Calculated properties

formula & system & theory & remark & result \\
\hline
wurtzite gallium mononitride & V$_{\mathrm{Ga}}$–Mg$_{\mathrm{Ga}}$ complex, spin-polarized, total moment 2 μB at charge state 0 and 3 μB at charge state -1, not the lowest-energy structure but a metastable one at charge state 0 & r2SCAN & may be a broken-symmetry spin state; the spin is unsure; from an extrapolated curve; such barriers missed their lab check, and real ones can be far lower & classical barrier for hole capture at charge state -1 (configuration-coordinate diagram) 0.01 eV \\
4H-carborundum & F$_{\mathrm{i}}$–F$_{\mathrm{C}}$ complex, k configuration on the C sublattice, M(q = +1) = 1 μ_B, M(q = 0) = 0 μ_B & HSE06 & such barriers missed their lab check, and real ones can be far lower & classical barrier to electron trapping by the defect in charge state +1, from configuration-coordinate curves 0.14 eV; Marcus activation energy for electron capture by the defect in charge state +1 0.13 eV \\